| Formula | Space group | Theory | Result |
|---|---|---|---|
| PbCdGeS4 | I-4, tetragonal | DD-RSH-CAM with spin-orbit coupling | computed excess of the least direct gap over the band gap by DD-RSH-CAM 0.22 eV |
| Sc2Ni2B2C3 | I4/mmm, tetragonal | r2SCAN | largest atomic moment 0.13 μB; magnetisation 0.04 T; size of the spin polarisation at Fermi level 22 %; lead of parallel spins over the best other order 1 meV per magnetic atom |